DFT results

Crystal; Space group; Functional; Density [g/cm^3]; Cohesive energy (E_coh) [eV/atom]
LuAuO2; R-3m; r²SCAN+rVV10; 10.87; 5.96